Computed values

bare Ru(0001) versus α-cristobalite SiO2(101) with 4.9 Cl per nm², initial uptake of tricarbonyl(trimethylenemethane)ruthenium after the inhibitor aniline (100 Pa; a layer with a one-molecule gap in each cell wherever it stays), precursor at 10 Pa by transition-state theory on r2SCAN+rVV10 (no better than guessing on published processes) (remark: this method missed its lab check on sticking probabilities; first steps on ideal surfaces, not a film's selectivity; this approach missed its lab check on selectivity; uptake on Ru(0001) may be too high) -> log10 of the uptake rate on Ru(0001) over that on chlorinated cristobalite (150 °C) 20.6, log10 of the uptake rate on Ru(0001) over that on chlorinated cristobalite (250 °C) 17.2, log10 of the uptake rate on Ru(0001) over that on chlorinated cristobalite (350 °C) 14.9